Computed values

Formula; Symmetry; Case; Method; Remark; Result
Na₃HoCl₆; P2₁/c; -; PBEsol+SOC; -; computed band gap 0.63 eV
Ca₄Ag₁₆Bi₃Sb; P-43m; -; PET-MAD-S 1.6 (machine-learned potential); -; compression modulus 66 GPa
Ti2ZnN; P63/mmc; (10-10) surface, 12.9 Å film; PBEsol; -; work function Φ 3.95 eV
Sc₃Ga₃Al₂N₈; P-4; neutral antisite gallium on the scandium sublattice (Ga_Sc) (site 1 of 2), simulation box of 32 atoms; r2SCAN; -; "avg. 1NN radial relaxation around the defect (+ outward, − inward) -0.092 angstrom; maximum atomic displacement in the host lattice 0.102 angstrom"
Co₅Ni; P-62m; -; BEEF-vdW; doubtful: it includes the strain energy of another functional's geometry; formation energy 0.00 eV atom⁻¹
CdZn₇SeTe₇; Pm; neutral hydrogen interstitial (Hᵢ), simulation box of 32 atoms; PBEsol+D3(BJ); -; "computed largest energy gap near the Fermi level 0.863 eV; computed gap between the highest occupied and lowest unoccupied levels 0.000 eV"
Cs₂NaYbCl₆; Fm-3m; bromine atom occupying a chlorine lattice site (Br_Cl), substituted fraction x = 1/24; r2SCAN; -; average DOS within approximately ±0.4 eV of the Fermi level 1.549 states/eV per atom
α-tin; Fd-3m; substitutional iron dopant (Fe_Sn), 12.5% Fe-doped; HSEsol; -; "average DOS within approximately ±0.4 eV of the Fermi level 0.294 states/eV per atom; near-E_F spin polarization 40.32 %; net magnetic moment of the simulation cell (spin only) 3.998 Bohr magnetons; highest spin moment of any atom 3.607 Bohr magnetons"
TaPd(100) surface; P4/nmm; d_slab = 8.2 Å; r²SCAN+SOC; -; work function Φ 4.06 eV
ordered MgS₀.₂Se₀.₈(010) surface; Immm; d_slab = 8.1 Å; HSE06; -; electron affinity (EA) 3.01 eV
CaMnF₆(010) surface; C2/m; d_slab = 11.4 Å; PBEsol; -; specific surface energy 0.53 J/m²
PtGaS(001) surface; P2₁; d_slab = 8.4 Å; rev-vdW-DF2; doubtful; work function Φ 5.13 eV
TlGeF₂Br; P2₁/m; ultrathin sheet, 2 monolayers; HSE06; -; ionization energy 6.36 eV
FePd₃Ni₄; I4/mmm; -; r2SCAN; -; magnetic moment 0.91 Bohr magnetons per atom
Ti₅Ru₄Ga(110) surface; P4/mmm; d_slab = 6.5 Å; r2SCAN; -; work function Φ 4.62 eV
D022 VAl3; I4/mmm; Pd substituting for V, 1 in 9; r2SCAN; -; average DOS within approximately ±0.4 eV of the Fermi level 0.247 states/eV per atom
Fe₂Ir; C2/m; -; HSE06; -; computed band gap 0.00 eV
In₆Ga₂Bi(110) surface; C2/m; d_slab = 8.5 Å; PBEsol; -; specific surface energy 0.42 J/m²
Sc₃Pd₂Al₃Si; P31m; neutral vacant scandium site (Va_Sc), pure-element reservoirs, 54-atom supercell; r2SCAN; -; formation enthalpy 2.87 eV
Ga₇Te₁₀; R32; nickel atom occupying a gallium lattice site (Ni_Ga) (site 1 of 3), substituted fraction x = 1/14; r2SCAN; -; energy of substitution 1.97 eV
HfFeB₄; Cmmm; -; HSE06; -; average DOS within approximately ±0.4 eV of the Fermi level 0.218 states/eV per atom
Hf₃S₄SeTe; Cm; -; HSE06+D3; -; computed direct gap E_g,dir 0.918 eV
GeSb₂Te₄ (GST124); R3m; vanadium atom occupying a germanium lattice site, substituted fraction x = 1/4; HSE06; -; "computed gap between the highest occupied and lowest unoccupied levels 0.184 eV; net magnetic moment of the simulation cell (spin only) 3 Bohr magnetons; highest spin moment of any atom 2.757 Bohr magnetons"
antifluorite magnesium silicide; -; nickel atom occupying a magnesium lattice site (Ni_Mg), substituted fraction x = 1/16; r2SCAN; doubtful; "net magnetic moment of the simulation cell (spin only) 0.296 Bohr magnetons; highest spin moment of any atom 0.155 Bohr magnetons"
ZrAuGe₂; P4/mmm; lithium atom occupying a gold lattice site (Li_Au), substituted fraction x = 1/8; HSE06; -; average DOS within approximately ±0.4 eV of the Fermi level 0.332 states/eV per atom
La₃Co₂Sn₇; P2/m; neutral oxygen interstitial (Oᵢ), simulation box of 24 atoms; PBEsol; -; average DOS within approximately ±0.4 eV of the Fermi level 0.590 states/eV per atom
PdAuSb₂; -; (10-10) surface slab, slab thickness of about 15 Å; TASK; -; work function Φ 4.45 eV
double perovskite Ca₂CoTeO₆(010) surface; -; d_slab = 5.6 Å; rMS-RPBEl; -; ionization energy 5.01 eV
α-nickel molybdate; -; platinum atom occupying a nickel lattice site (Pt_Ni) (site 2 of 2), substituted fraction x = 1/4; LDA; -; "net magnetic moment of the simulation cell (spin only) 6 Bohr magnetons; highest spin moment of any atom 1.488 Bohr magnetons"
Mn2GeI6; P-31m; neutral Mn vacancy, 27-atom cell; DD-RSH-CAM; "not the ground state; doubtful: the step to a band edge, which was taken from another method's bands, may not hold here"; computed largest energy gap near the Fermi level 3.442 eV
La₂AgZn₃Ga₄; P-4m2; neutral vacant zinc site (Va_Zn) (4-fold site), simulation box of 30 atoms; PBEsol; -; average DOS within approximately ±0.4 eV of the Fermi level 0.469 states/eV per atom
In4AlP4Sb; Cm; neutral Al interstitial, 30-atom cell; r2SCAN; -; maximum atomic displacement in the host lattice 0.501 angstrom